Computed values

According to r²SCAN molecular dynamics, one impact of a neutral 25 eV Cl atom on HfO2(-111) (monoclinic, fluorinated, 18.3 F/nm²) (incident along the surface normal, on a trajectory passing 1.14 Å from the F atom 1.0 Å above the top and 1.30 Å from the Hf atom 0.5 Å below the top, substrate at 0 K) (remark: one trajectory, not a mean) has a largest depth attained by Cl along the inward normal from the uppermost host atom (negative above it) of -0.22 Å, a nearest approach of the impinging particle to any fluorine atom of 1.57 Å, a nearest approach of the impinging particle to any hafnium atom of 1.89 Å, a nearest approach of the impinging particle to any oxygen atom of 1.94 Å, a maximum recoil energy Er,max of O slab atoms of 1.07 eV and a maximum recoil energy Er,max of Hf slab atoms of 1.89 eV.
According to HSE06 ΔSCF on r²SCAN+rVV10 geometries, a Cl atom (in Cl2Hf; bonded to Hf) of the adsorbed product of the step O-H* + O-HfCl3* → (O)2HfCl2* + HCl (earlier: HfCl4 binds at O-H and loses Cl as HCl) on (-111)-oriented monoclinic ZrO2 after surface hydroxylation (4.5 × 10¹⁴ OH/cm² in bridging sites) (surface concentration Γ = 0.75 nm⁻²) (remark: not checked against measurements; the product may have lower forms) has an EB(Cl 2p3/2) − EB(Cl 2p3/2, Cl bonded to Hf in HfCl4 gas) of -3.41 eV.
According to r²SCAN with semicore states, a Zn atom (bonded to 4 O at 1.91 to 2.13 Å) in In-Ga-Zn oxide (amorphous, 2:1:2 metal atomic ratio) (quenched structure 7, no defects) (remark: such values missed their lab check; a learned potential made the glass) has a ⁶⁷Zn NMR quadrupolar coupling parameter C_Q of 19.4 MHz.
According to ωB97M-V//ωB97X-D3(BJ), the gas-phase dissociation TeMe(NiPr2)⁺ → Te(NiPr2)⁺ + CH3 (remark: not checked against measurements; a ground state's spin is unsure; spin-contaminated; the ion is at best metastable) has an energy of dissociation at 0 K of 2.30 eV.
According to r²SCAN with HSE06 band edges, Re on Zn's site in Zn4SeS3 [P-43m] (an ordered alloy) (remark: spin-orbit coupling matters here, and is left out; less sure for a partly filled d or f shell; a charge may not be stable; an unsure finite-size correction; the host's gap may be too narrow) has a (+3/+2) CTL above the VBM of 0.21 eV and a (+3/+2) CTL below the CBM of 2.82 eV.
According to r²SCAN on HSE06 geometries, S_N–Ca_Al in w-aluminum nitride (charge +1, spin 1/2, about Cs symmetry, nucleus: N with 3 Al at 1.83 to 1.85 Å and 1 Ca at 2.16 Å, 3.78 Å from the atom with the most spin, mean of 2 alike) has a CQ(¹⁴N) of -0.97 MHz and a Voronoi spin population of the atom of 0.044 electrons.
According to PW6B95-D3(BJ)//ωB97X-D3(BJ), the ligand redistribution TaH3Cl2(g) + AlH3(g) → TaH4Cl(g) + AlH2Cl(g) (remark: not checked against measurements) has a ΔHr(T = 298 K) of 46.2 kJ mol⁻¹.
According to ωB97M-V/SMD//B3LYP-D4, aqueous H2O2 with HCl oxidizing the Si-Si bond of the Si native-oxide model cluster SiH(OSiH3)2-SiH3 (3 extra waters included explicitly, relative to the preassociated etchant at 1 M, single-step oxidation path) (remark: this method missed its lab check) has an overall free-energy barrier ΔG‡ (25 °C, largest climb from the reactants or any earlier minimum) of 117.2 kJ mol⁻¹ and a common logarithm of the transition-state theory (TST) rate per bond per second with 1 molar pre-associated etchant at 25 °C of -7.7.